First-principles data

amorphous HfO2 with 6.7 OH per nm², C atom (bonded to 3 H and Si; one of 3 alike) of intact adsorbed SiMe3(NMe2), coverage 0.84 per nm² by PBEsol ΔSCF on r2SCAN+rVV10 geometries (remark: its lab check passed, but had no case like this; one small patch, and a learned potential made the glass) => C 1s core ionization energy (relative to the vacuum level of the surface with no adsorbate, calibrated using one experimental peak) 289.05 eV
Ru(0001) slab with an ordered (2×2) overlayer of O adatoms in threefold hcp positions (¼ monolayer), C atom (in C7H5O2Ru; bonded to O and Ru, and to 3 Ru of the surface; one of 2 alike) of reacted RuCpEt(CO)2 (split into C7H5O2Ru (on Ru) and C2H5 (on Ru)), θ = 0.99 nm⁻² by RPBE ΔSCF on r2SCAN+rVV10 geometries (remark: its lab check passed, but had no case like this; other products may be lower) => binding energy E_b of the carbon 1s level with respect to the Fermi energy after calibration to one experimental line 285.53 eV